Calculated properties

## cubic elemental silver (Fm-3m, no. 225), migration of a substitutional Ir impurity atom into a neighboring V_Ag, 2.9 Å hop along (0, 0.5, 0.5) in fractional coordinates
LAK + a wind-force scattering model results
remark: the same calculation in r2SCAN missed its lab check
electron-wind coefficient K, the wind's effective charge times the resistivity (negative if pushed along the electron flow) (current along the jump): -547 μΩ cm

## hexagonal ruthenium metal (P63/mmc, no. 194), migration of a substitutional Pd impurity atom into a neighboring V_Ru, 2.64 Å hop along (0.33, 0.67, 0.5) in fractional coordinates
PBEsol + a wind-force scattering model results
remark: the same calculation in r2SCAN missed its lab check; the calculated sign isn't robust; its sign is often wrong in transition metals
electron-wind coefficient K, the wind's effective charge times the resistivity (negative if pushed along the electron flow) (current along the jump): 9 μΩ cm

## trigonal Pt2Al3 (P-3m1, no. 164), vacancy-mediated Pt self-diffusion jump, 2.98 Å hop along (0.33, 0.67, -0.33) in fractional coordinates
PBEsol + a wind-force scattering model results
remark: the same calculation in r2SCAN missed its lab check; its sign is often wrong in transition metals
electron-wind coefficient K, the wind's effective charge times the resistivity (negative if pushed along the electron flow) (current along the jump): -445 μΩ cm

## cubic copper (Fm-3m, no. 225), vacancy-mediated Cu self-diffusion jump, 2.53 Å hop along (0, 0.5, 0.5) in fractional coordinates
PBEsol + a wind-force scattering model results
remark: the same calculation in r2SCAN missed its lab check
electron-wind coefficient K, the wind's effective charge times the resistivity (negative if pushed along the electron flow) (current along the jump): -52 μΩ cm

## orthorhombic iridium monosilicide (Pnma, no. 62), vacancy-mediated Ir self-diffusion jump, 2.83 Å hop along (-0.5, 0, 0.09) in fractional coordinates
RPBE + a wind-force scattering model results
remark: the same calculation in r2SCAN missed its lab check; the crystal distorts easily, so it may depend on the cell; may depend on the cell's size; another atom leaves its site on the way; its sign is often wrong in transition metals
electron-wind coefficient K, the wind's effective charge times the resistivity (negative if pushed along the electron flow) (current along the jump): -320 μΩ cm

## Zr2Si (I4/mcm), jump of one host Si atom into a neighboring Si vacancy, 2.65 Å jump with fractional vector 0, 0, -0.5
r²SCAN + a wind-force scattering model results
remark: this method missed its lab check; the scattering model may not suit this case; its sign is often wrong in transition metals
electron-wind coefficient K, the wind's effective charge times the resistivity (negative if pushed along the electron flow) (current along the jump): 374 μΩ cm

## Au (Fm-3m), jump of one solute Ti atom into a neighboring Au vacancy, 2.92 Å jump with fractional vector 0, 0.5, 0.5
r²SCAN + a wind-force scattering model results
remark: this method missed its lab check; rough, as its electronic state may switch along the path; the functionals differ widely; not relaxed in its magnetic state
electron-wind coefficient K, the wind's effective charge times the resistivity (negative if pushed along the electron flow) (current along the jump): -247 μΩ cm

## orthorhombic zirconium monosilicide (Cmcm, no. 63), vacancy-mediated Si self-diffusion jump, 3.77 Å hop along (-1, 0, 0) in fractional coordinates
RPBE + a wind-force scattering model results
remark: the same calculation in r2SCAN missed its lab check; its sign is often wrong in transition metals
electron-wind coefficient K, the wind's effective charge times the resistivity (negative if pushed along the electron flow) (current along the jump): 66 μΩ cm

## rhombohedral calcium disilicide (R-3m, no. 166), vacancy-mediated Si self-diffusion jump, 3.87 Å hop between symmetry-equivalent Si sites (Wyckoff 6c, shortest bond Si–Si 2.38 Å), jump vector (0, 1, 0) in fractional coordinates
RPBE + a wind-force scattering model results
remark: the same calculation in r2SCAN missed its lab check; may be far off, as the crystal has few carriers; may depend on the cell's size; the calculated sign isn't robust
electron-wind coefficient K, the wind's effective charge times the resistivity (negative if pushed along the electron flow) (current along the jump): -119 μΩ cm

## RuAl (Pm-3m), jump of one host Al atom into a neighboring Al vacancy, 2.98 Å jump with fractional vector 1, 0, 0
r²SCAN + a wind-force scattering model results
remark: this method missed its lab check; not relaxed in its magnetic state; its sign is often wrong in transition metals
electron-wind coefficient K, the wind's effective charge times the resistivity (negative if pushed along the electron flow) (current along the jump): 141 μΩ cm

## Ta (Im-3m), jump of one solute V atom into a neighboring Ta vacancy, 2.86 Å jump with fractional vector 0.5, 0.5, 0.5
PBEsol + a wind-force scattering model results
remark: the same calculation in r2SCAN missed its lab check; not relaxed in its magnetic state; its sign is often wrong in transition metals
electron-wind coefficient K, the wind's effective charge times the resistivity (negative if pushed along the electron flow) (current along the jump): 111 μΩ cm

## tetragonal copper dialuminide (I4/mcm, no. 140), vacancy-mediated Al self-diffusion jump, 3.19 Å hop along (0.18, -0.5, 0) in fractional coordinates
LAK + a wind-force scattering model results
remark: the same calculation in r2SCAN missed its lab check
electron-wind coefficient K, the wind's effective charge times the resistivity (negative if pushed along the electron flow) (current along the jump): -142 μΩ cm

## cubic rhodium metal (Fm-3m, no. 225), migration of a substitutional Hf impurity atom into a neighboring V_Rh, 2.69 Å hop along (0, 0.5, 0.5) in fractional coordinates
RPBE + a wind-force scattering model results
remark: the same calculation in r2SCAN missed its lab check; its sign is often wrong in transition metals
electron-wind coefficient K, the wind's effective charge times the resistivity (negative if pushed along the electron flow) (current along the jump): 68 μΩ cm

## TiSi2 (Cmcm), jump of one host Si atom into a neighboring Si vacancy, 3.13 Å jump with fractional vector 0.5, -0.19, 0, from the 4c Si site whose nearest neighbor is Si at 2.38 Å to the 4c Si site whose nearest neighbor is Si at 2.51 Å
LAK + a wind-force scattering model results
remark: the same calculation in r2SCAN missed its lab check; the scattering model may not suit this case; its sign is often wrong in transition metals
electron-wind coefficient K, the wind's effective charge times the resistivity (negative if pushed along the electron flow) (current along the jump): -108 μΩ cm

## cubic iridium (Fm-3m, no. 225), vacancy-mediated Ir self-diffusion jump, 2.72 Å hop along (0, 0.5, 0.5) in fractional coordinates
r²SCAN + a wind-force scattering model results
remark: this method missed its lab check; the calculated sign isn't robust; its sign is often wrong in transition metals
electron-wind coefficient K, the wind's effective charge times the resistivity (negative if pushed along the electron flow) (current along the jump): 18 μΩ cm

## ZrSi2 (Cmcm), jump of one host Si atom into a neighboring Si vacancy, 3.48 Å jump with fractional vector -0.5, 0.2, 0, from the 4c Si site whose nearest neighbor is Si at 2.39 Å to the 4c Si site whose nearest neighbor is Si at 2.60 Å
r²SCAN + a wind-force scattering model results
remark: this method missed its lab check; the scattering model may not suit this case; the calculated sign isn't robust; its sign is often wrong in transition metals
electron-wind coefficient K, the wind's effective charge times the resistivity (negative if pushed along the electron flow) (current along the jump): -12 μΩ cm
electron-wind coefficient K, the wind's effective charge times the resistivity (negative if pushed along the electron flow) (current along a): -140 μΩ cm
electron-wind coefficient K, the wind's effective charge times the resistivity (negative if pushed along the electron flow) (current along b): 38 μΩ cm